Crystal; Symmetry; System; Method; Minimum O-Ti distance [Å]; Minimum O-Ru distance [Å]; O offset from the nearest ideal Ti position [Å]; O jump distance [Å]
RuTi; Pm-3m; oxygen interstitial migration, O surrounded by 2 Ti and 3 Ru at the rate-determining saddle point for three-dimensional diffusion; r²SCAN; 1.84; 2.02; 1.58; 2.17